Calculated properties

- orthorhombic Hf0.5Zr0.5O2(100) on amorphous Al2O3, model's 2 O atoms bonded to two Al in the amorphous Al2O3 in a stack: PBEsol on HSE06 geometries (remark: atoms' shifts narrowly missed their lab check; one small model of the interface; the alloy is an ordered stand-in; includes this model's interface dipole) mean initial-state O 1s binding-energy shift (relative to the mean line inside the orthorhombic Hf0.5Zr0.5O2) -1.31 eV, lowest initial-state O 1s binding-energy shift (relative to the mean line inside the orthorhombic Hf0.5Zr0.5O2) -1.37 eV, highest initial-state O 1s binding-energy shift (relative to the mean line inside the orthorhombic Hf0.5Zr0.5O2) -1.25 eV
- InGaZnO4 (amorphous, low density, 5.24 g/cm³), 8 O atoms (those within 4 Å of the defect) at an O vacancy holding one H (charge -1; as H on metal; the missing O was bonded to 2 Ga and 1 Zn; nearest metals Ga at 1.8 Å, Zn at 2.0 Å, Ga at 2.8 Å, Zn at 3.1 Å and Zn at 3.6 Å): r2SCAN (remark: not checked against measurements; a learned potential made the glass; it may ionize in a larger cell; metals trap two of the electrons, and in HSE06 such forms are almost never as stable as charge +1; without the cell's charged background, about 0.2 eV higher per unit of positive charge) initial-state contribution to the mean oxygen 1s binding-energy shift from the same atoms in the absence of the defect 0.00 eV
- a-GaZnO (Ga:Zn = 1:5), 11 O atoms (those within 4 Å of the defect) at an O vacancy holding one H (charge -1; as H on metal; the missing O was bonded to 2 Ga and 1 Zn; nearest metals Ga at 1.7 Å, Zn at 1.8 Å, Ga at 2.5 Å, Zn at 3.1 Å and Zn at 3.3 Å): r2SCAN (remark: not checked against measurements; a learned potential made the glass; metals trap two of the electrons, and in HSE06 such forms are almost never as stable as charge +1; without the cell's charged background, about 0.2 eV higher per unit of positive charge) initial-state contribution to the mean oxygen 1s binding-energy shift from the same atoms in the absence of the defect -0.33 eV
- amorphous mixed oxide of indium, gallium and zinc in the atomic proportions 3:2:1, 12 O atoms (those within 4 Å of the defect) at an O vacancy holding one H (charge +1; as H on metal; the missing O was bonded to 3 In and 1 Ga; nearest metals Ga at 2.1 Å, In at 2.2 Å, In at 2.3 Å, In at 2.6 Å and Zn at 3.6 Å): r2SCAN (remark: not checked against measurements; a learned potential made the glass; without the cell's charged background, about 0.2 eV higher per unit of positive charge) initial-state contribution to the mean oxygen 1s binding-energy shift from the same atoms in the absence of the defect 0.12 eV